(10-1)-oriented double perovskite Sr2CaTeO6 surface, outermost layer O, subsurface O
functional: r2SCAN
out-of-plane displacement of outer oxygen atoms (positive away from the slab centre): -0.29 Å

α-SnO in P4/nmm, O migration by the vacancy mechanism, path: the easiest
functional: r²SCAN+rVV10 on a learned potential's paths
diffusion barrier: 1.25 eV

Ga4SnO7 in Pmn21, Nd on Sn's site, in the growth that favours it most
functional: r²SCAN with HSE06 band edges
remark: further charges may be stable
formation energy at the VBM for charge state +1: -1.42 eV

(210)-oriented F3 N1 Sr3 surface in Pm-3m, outermost layer Sr2NF, subsurface SrF2, from the bulk band edges
functional: HSE06
VBM depth below vacuum: 2.68 eV

NaEu(C2O4)(SO3)·3H2O in P-1, (110) surface, ending in O (out of OH2) over H, OS, O, 2 H (out of OH2) and H
functional: r²SCAN+rVV10
surface formation energy: 0.35 J/m2

Y6RuI10 in P-1, (011) surface, ending in I over I, I, Y, Y and Y, from the bulk band edges
functional: HSE06
VBM depth below vacuum: 4.30 eV

low quartz (silicon dioxide), nearest-neighbor F_i–N_O pair
functional: PBE0
remark: N_O–F_i can rearrange into a lower defect
(0/+) donor level above the valence band: 2.08 eV
(−/0) acceptor level above the valence band: 4.91 eV
(2−/−) double acceptor level above the valence band: 5.45 eV

K6Si2OS6 in P21/c, (11-1) surface, ending in half a plane of K over K, half a plane of K and S
functional: r²SCAN+rVV10
height of occupied surface states above the valence-band maximum (VBM): 0.19 eV
onset of empty surface states below the bulk CB edge: 0.75 eV
mean of the two principal surface stresses (tension positive): 0.2 N/m

gallium(III) phosphide, nearest-neighbor H_i–V_P pair
functional: r2SCAN
remark: v_P–H_i can rearrange into a lower defect
(0/2+) transition level above the valence band: 0.55 eV
(−/0) acceptor level above the valence band: 1.29 eV

(100)-oriented Mg1 O6 Pb2 Te1 surface in Fm-3m, outermost layer a half-occupied layer of Pb2O2, subsurface MgTeO4, from the bulk band edges
functional: HSE06
VBM depth below vacuum: 6.81 eV

(011)-oriented silver dicyanamide surface in Pnma, outermost layer CN2, subsurface AgC
functional: r²SCAN+rVV10
out-of-plane displacement of outer nitrogen atoms (positive away from the slab centre): -0.10 Å
out-of-plane displacement of outer carbon atoms (positive away from the slab centre): -0.07 Å

zinc-blende GaAs in F-43m, C on As's site next to Si on Ga's site
functional: r2SCAN
pairing energy for (C_As–Si_Ga)[0] formed from C_As[−] + Si_Ga[+] (energy released on pairing): 0.45 eV

Mg0.875Zn0.125SiP2 in I-42d, disordered solid solution
functional: HSE06
calculated E_gap with SO coupling: 2.00 eV
calculated band-gap bowing: -0.08 eV

BiTaO4 in Pnna, O vacancy, site 8e at 0.14 0.7 0.01
functional: r²SCAN with HSE06 band edges
remark: further charges may be stable
emission FWHM at 300 K for hole capture in charge state -2: 0.58 eV

Al1 Li1 O6 Si2 in C2/c, V_Al, growth conditions most conducive to defect formation
functional: r²SCAN with HSE06 band edges
midgap formation energy: 2.30 eV

zinc-blende boron arsenide in F-43m, migration of the Ar interstitial, neutral
functional: HSE06
E_m (3D): 1.79 eV

(100)-oriented Ba3 Ca1 Zn2 surface in P4mm, outermost layer a half-occupied layer of Ba2Zn, subsurface BaCaZn
functional: r2SCAN
mean of the two principal surface stresses (tension positive): 0.1 N/m

InGa7Sb8 in F-43m, (100) surface, ending in half a plane of Ga over 4 Sb, from the bulk band edges
functional: HSE06
EA: 3.94 eV

CdMoTeO6 in P-421m, F on O's site, site 4e at 0.18 0.68 0.43
functional: r²SCAN+rVV10 with HSE06 band edges
remark: further charges may be stable
emission FWHM at 300 K for hole capture in charge state 0: 0.66 eV

C6H4CsNO3 in P21/c, V_N
functional: r²SCAN+rVV10 with HSE06 band edges
ZPL position for electron capture by a center of charge +1: 2.62 eV
d_FC (electron capture, initial charge state +1): 1.01 eV
⟨ħω⟩ (e⁻ capture, initial q = +1): 107 meV
classical CC-diagram barrier to nonradiative electron trapping by a defect of charge +1: 0.64 eV
luminescence band maximum for radiative capture of an electron by the defect with charge +1: 1.61 eV
emission FWHM at 300 K for electron capture in charge state +1: 0.79 eV

(21-34)-oriented O12 Re1 Tm6 surface in R-3, outermost layer O12 Re1 Tm6, subsurface O12 Re1 Tm6
functional: r2SCAN
remark: 4f moments left out
magnetization integrated within the sphere around each topmost Re atom: 0.34 Bohr magnetons

MgHg2S3 in Imm2, interstitial H, in the growth that favours it most
functional: r²SCAN+rVV10 with HSE06 band edges
midgap formation energy: 0.74 eV

Al1 Au1 Se2 in Ibam, Se_Al
functional: r²SCAN+rVV10 with HSE06 band edges
remark: further charges may be stable
(−/0) acceptor level above the valence band: 0.40 eV
(−/0) acceptor level below the conduction band: 1.64 eV
(3−/−) transition level above the valence band: 1.39 eV
(3−/−) transition level below the conduction band: 0.64 eV

Al1 Cl6 I1 in P21, Mg_Al, in equilibrium with the host's decomposition products
functional: r²SCAN+rVV10 with HSE06 band edges
formation energy at the VBM for charge state +1: 0.65 eV
formation energy at the VBM for charge state 0: 0.82 eV
formation energy at the VBM for charge state -1: 2.40 eV